First-principles data

At the vdW-DF-C09 level, trigonal ScBi<sub>3</sub>Sb<sub>2</sub>S<sub>9</sub> in No. 156 (remark: doubtful) shows a hole mass (harmonic mean over directions) of 1.292 m_e.

At the vdW-DF-C09 level, Ge2S2TeSe in Pmc21 shows a density of states within about 0.4 eV of the Fermi level of 0.241 states/eV per atom.